Calculated properties

Formula & Case & Theory & Remark & Result \\
\hline
(100)-oriented Si$_{0.5}$Ge$_{0.5}$ with every surface dimer passivated as Si–OH and Ge–H, on alternate sides of the dimer row & etch step (*Ge)2(*GeH)Si(OH) + HF(g) + HF(g) → (*Ge)2(*GeH)SiF + HF(g) + H2O(g) (HF replacing OH, with a second HF as the proton's relay), at the Si that starts bonded to O at 1.66, Ge at 2.39, Ge at 2.39 and Ge at 2.46 Å, whose 1.66 Å bond breaks, 1.22 nm² cell & r2SCAN+rVV10 & this method missed its lab check on barriers; one random arrangement of the alloy & activation energy E$_a$ with respect to the adsorbed reactant state 0.78 eV; energy of the transition state with respect to the infinitely separated reactants -0.43 eV; reverse activation energy relative to the adsorbed products 0.90 eV; maximum energy increase from any state to any later state along the reaction path, counting desorption 0.95 eV \\
methylated amorphous SiO2 (a model of SiOCH), with 2.8 Si-CH3 and 1.4 OH per nm² & reaction O-H* + SiH3(NiPr2) → O-SiH3* + HNiPr2 (SiH3(NiPr2) = (diisopropylamino)silane), 1.45 nm² cell & optB88-vdW//r2SCAN+rVV10 & r2SCAN+rVV10 missed its lab check on barriers; one patch of a glass that a learned potential made; the slab may have a lower form & reaction barrier from the adsorbed state 0.29 eV; energy of the transition state with respect to the separated reactants -0.67 eV \\
W(110), with half a layer of O in threefold hollows (2×1) & reaction aniline → NHPh* + H* (by N-H scission, with the H going to the surface's O), 1.13 nm² cell & rev-vdW-DF2//r2SCAN+rVV10 & r2SCAN+rVV10 missed its lab check on barriers & reaction barrier from the adsorbed state 0.88 eV; energy of the transition state with respect to the separated reactants -0.31 eV \\
amorphous hydrogenated silicon with 10 at.% hydrogen content (simulated as H$_{12}$Si$_{108}$) & reaction Si-H + H2 → Si-H + H2 of one molecule with one Si-H bond, at one 1.49 Å bond picked for a low transition state, with the attacked Si bonded to 2 H and 2 Si, and the leaving H to 1 Si & rev-vdW-DF2 on r2SCAN+rVV10 geometries & barely checked against measurements; a learned potential made the glass; other bonds change too; probably about 0.2 eV too low, to judge by coupled cluster on molecules; the highest of 2 saddles; a higher saddle may lie on the way & activation barrier ΔE‡ referenced to the molecule's most stable precursor state at the bond 1.94 eV \\
amorphous Si3N4 with 4.3 NH2 and 4.3 NH per nm² & reaction N-H* + MoO2(acac)2 → N-MoO(OH)(acac)2* (MoO2(acac)2 = bis(acetylacetonato)dioxomolybdenum), 2.33 nm² cell & rev-vdW-DF2//r2SCAN+rVV10 & r2SCAN+rVV10 missed its lab check on barriers; its edge-sharing tetrahedra may be unusually reactive; one patch of a glass that a learned potential made; the slab has a lower form & reaction barrier from the adsorbed state 0.85 eV; energy of the transition state with respect to the separated reactants -0.16 eV \\
Al$_2$O$_3$ with an amorphous structure & reaction Al-O + NH3 → Al-NH2 + H-O of one molecule with one Al-O bond, at one 1.88 Å bond picked for a low transition state, with the attacked Al bonded to 5 O, and the leaving O to 3 Al at angles of 94° and 131° to the bond & r2SCAN on r2SCAN+rVV10 geometries & barely checked against measurements; a learned potential made the glass; other bonds change too; probably about 0.2 eV too low, to judge by coupled cluster on molecules; the search is unsure in glasses with a metal; includes the molecule's move from another atom, where it may react more easily; the attacked bond doesn't fully break & activation barrier ΔE‡ referenced to the molecule's most stable precursor state at the bond 1.21 eV \\
pristine TiN(100) & reaction MoOF4 → MoOF3* + F* at a full inhibitor layer of acetic acid (bound by AcOH → C2H3O2* + ½ H2; 5.6 per nm²), 1.78 nm² cell & optB88-vdW//r2SCAN+rVV10 & not checked against measurements; from a constrained structure, not a true saddle; its electronic state is in doubt; the adsorbed precursor is ionized, so this holds only at about one per cell; the inhibitors move aside, over an unknown barrier & reaction barrier from the adsorbed state 1.08 eV \\
AlN(10$\bar{1}$0) with NH$_2$ and H coadsorbed on all surface Al and N sites, respectively (one per site) & reaction N-AlEt2* + H → N-AlEt(CH2CH2)* + H2 (hydrogen abstraction by a radical; following N-H* + AlEt3 → N-AlEt2* + C2H6; the grafted Al is bonded to one N and one NH2 of the surface), 0.93 nm² cell & rev-vdW-DF2//r2SCAN+rVV10 & not checked against measurements & reaction barrier with respect to the adsorbed initial state -0.03 eV; barrier height measured from the separated reactants -0.10 eV; reverse activation energy relative to the adsorbed products 0.55 eV; overall barrier height including desorption, max(E$_j$ − E$_i$) over all states i and later states j 0.08 eV \\
hydroxylated monoclinic HfO$_2$($\bar{1}$11) with 2.3 terminal and 2.3 bridging OH/nm² & reaction O-H* + O-HfBr3* → (O)2HfBr2* + HBr (later ligand exchange; following O-H* + HfBr4 → O-HfBr3* + HBr; the grafted Hf is bonded to two O and one OH of the surface), 1.31 nm² cell & r2SCAN+rVV10 & this method missed its lab check on barriers; a lower path may exist; other bonds change too; the saddle may be that of another motion & E$_{act}$ 2.00 eV; reverse activation energy from the adsorbed products 0.10 eV; energetic span δE, max(E$_j$ − E$_i$) with state j after state i, desorption included 2.54 eV \\
dimerized Si(100)-(2×1) with one terminal Si-F bond per dimer atom & etch step F2(g) → F (on a further Si) + F (on the site's neighbour Si), with the surface's As-Si and Si-Si parted (the first reaction of F2 near the Si-Si back bond of (*Si)2(*SiF)SiF; doped with As; As in place of a subsurface Si, two bonds from the site), 1.18 nm² cell & r2SCAN+rVV10 & this method missed its lab check on barriers; another bond may react more easily; for very heavy doping, and the dopant's effect is uncertain by about 0.1 eV; no saddle was found & energy barrier measured from the path's initial state 0.00 eV \\
otherwise clean silicon(001)-2×1 with one carbon atom in the nearest like top site not bonded to the site & reaction BH2* → BH* + H* (decomposition of an adsorbed fragment; the group's H moves to a surface Si atom that is three or more bonds from its site, and its B atom bonds to a surface Si atom that is bonded to its site) at the two atoms of one dimer (Si-BH2 and Si-H), 2.36 nm² cell & RPBE//r2SCAN+rVV10 & r2SCAN+rVV10 missed its lab check on barriers; the reference surface relaxed to a lower form; the surface rearranged as it relaxed & E$_{act}$ 1.21 eV; barrier for the reverse reaction 0.71 eV \\
clean GaAs (110) & reaction Al(CH3)3(g) → Al(CH3)2* + CH3* (dissociative adsorption; Al(CH3)2 goes to the Ga atom and CH3 to the As atom) at two top atoms that surface each other across a trough (bare Ga and bare As), 1.35 nm² cell & rev-vdW-DF2//r2SCAN+rVV10 & r2SCAN+rVV10 missed its lab check on barriers & energy barrier measured from the adsorbed state 2.00 eV; E$_{TS}$ − E(separated reactants) 1.06 eV; barrier for the reverse reaction 0.97 eV \\